Computed values

Task: estimate the AFQMC result for LiCsSeO4 in F-43m.
Answer: E_coh 3.898 eV/atom